Task: estimate the PBEsol result for TiV2H6 (I4/mmm).
Answer: mean atomic volume 6.3 A^3/atom

Q: What does r2SCAN give for Cs2CuBi (Cmcm)?
A: The mean atomic volume is 42.6 A^3/atom.